a-SiO2, one NH3 molecule, at rest in the lowest-energy site of one cell, centered 2.29 Å from the nearest atom of the pristine glass, shortest contact H–O 1.88 Å | r²SCAN+rVV10 (remark: a learned potential made the glass) | Bader charge of the molecule 0.04 e | longest bond length in the molecule 1.023 Å | largest displacement of an atom of the glass 0.30 Å | strain energy of the glass 1.26 eV
organosilicate glass (SiCOH) in porous form (methyl:Si = 2:3, cell formula Si27C18O45H54), one NH3 molecule, guest at the saddle point, in the migration bottleneck of one glass model, centred 2.69 Å from the nearest atom before gas insertion, tightest contact H to O 2.36 Å | r²SCAN+rVV10 (remark: the glass is a bond-switching model; the top is approximate, as no saddle converged) | Bader charge of the molecule 0.00 e | longest bond length in the molecule 1.019 Å | largest displacement of an atom of the glass 0.17 Å | strain energy of the glass 0.01 eV
amorphous SiOCN with 11% H (modelled as Si40O40N18C10H14), one N2 molecule, at one cell's lowest site, centred 2.93 Å from the nearest atom of the undisturbed glass, closest contact N to H 2.34 Å, at rest | r²SCAN+rVV10 (remark: the glass is a bond-switching model; for the intact gas, which may also react with the glass) | Bader charge of the molecule -0.01 e | bond length in the molecule 1.112 Å | largest displacement of an atom of the glass 0.34 Å | strain energy of the glass 0.01 eV
P2O5-SiO2 glass with an atomic ratio Si:P of 8:1 (model composition Si32P4O74), one NH3 molecule, at rest in the lowest-energy site of one cell, centered 2.26 Å from the nearest atom of the pristine glass, shortest contact N–Si 2.00 Å | r²SCAN+rVV10 (remark: the glass is a bond-switching model) | Bader charge of the molecule 0.07 e | longest bond length in the molecule 1.023 Å | largest displacement of an atom of the glass 0.39 Å | strain energy of the glass 1.19 eV
amorphous hydrogenated carbon (a-C:H) containing 36 at.% hydrogen (C96H54 model), one NH3 molecule, at one cell's bottleneck, in a ring of 17 C atoms, centred 1.54 Å from the nearest atom of the undisturbed glass, closest contact H to H 1.67 Å, at the transition state | r²SCAN+rVV10 (remark: the glass is a bond-switching model; for the intact gas, which may also react with the glass) | Bader charge of the molecule -0.01 e | longest bond length in the molecule 1.020 Å | largest displacement of an atom of the glass 0.73 Å | strain energy of the glass 0.80 eV
amorphous hydrogenated silicon carbonitride (a-SiCN:H) containing 39 at.% hydrogen (Si36N22C28H54 model), one CH4 molecule, at rest in the lowest-energy site of one cell, centered 2.81 Å from the nearest atom of the pristine glass, shortest H–H contact 2.33 Å | r²SCAN+rVV10 (remark: the glass is a bond-switching model) | Bader charge of the molecule 0.00 e | longest bond length in the molecule 1.093 Å | largest displacement of an atom of the glass 0.13 Å | strain energy of the glass 0.00 eV
CH2-bridged OSG (SiCOH) with CH2 at 25% of the bridging sites (modeled as Si32C16O48H32), one CO2 molecule, at rest in the lowest-energy site of one cell, centered 2.9 Å from the nearest atom of the pristine glass, shortest contact O–H 2.66 Å | r²SCAN+rVV10 (remark: the glass is a bond-switching model) | Bader charge of the molecule -0.02 e | longest bond length in the molecule 1.170 Å | largest displacement of an atom of the glass 0.13 Å | strain energy of the glass 0.01 eV
amorphous SiBCN with 8% H (modelled as Si28B24N54C8H10), one CO2 molecule, at one cell's lowest site, centred 2.78 Å from the nearest atom of the undisturbed glass, closest contact O to H 2.41 Å, at rest | r²SCAN+rVV10 (remark: the glass is a bond-switching model; for the intact gas, which may also react with the glass) | Bader charge of the molecule -0.03 e | longest bond length in the molecule 1.171 Å | largest displacement of an atom of the glass 0.10 Å | strain energy of the glass 0.01 eV